Q: What does PBE give for the (010) PbGeO4 surface [Cmmm] (d_slab = 13.7 Å)?
A: The surface energy is 0.6 J/m².

Q: What does r²SCAN give for Ni4MgMnSn2 [P4/mmm]?
A: The density of states within about 0.4 eV of the Fermi level is 0.532 states/eV per atom, the spin polarisation near the Fermi level is -18.55 % and the largest spin moment on one atom is 3.919 μB.

Q: What does r²SCAN give for a neutral vacancy on the N sublattice (site 2 of 6) in In3GaAl2N6 [P3m1] (supercell of 36 atoms)?
A: The theoretical widest gap near the Fermi level is 0.778 eV and the theoretical gap between filled and empty levels is 0.000 eV.

Task: estimate the PBE result for RuZnB4 [Pmm2].
Answer: volume 9 Å³ per atom

Q: What does PBE give for Co3Ag3Cu3In2Pd [P3m1] (remark: doubtful: it includes the strain energy of another functional's geometry)?
A: The energy of mixing from CoAgCuIn and CoAgCuPd in the P3m1 structure is -27.48 meV/atom.

Task: estimate the PBE result for neutral antisite S on the Se sublattice (site 1 of 2) in Hg6S3Se2Te [P3m1] (supercell of 36 atoms).
Answer: mean outward shift of the defect site's first shell of neighbours -0.087 Å and largest shift of a host atom 0.095 Å

Q: What does HSE06 give for PrSbTe [P4/nmm]?
A: The magnetic moment is 0.7 μB per atom.

Task: estimate the r²SCAN result for the (100) surface of FeB-type TiSi [Pnma] (6.5 Å film) (remark: doubtful: it includes the strain energy of another functional's geometry).
Answer: surface energy 2.4 J/m²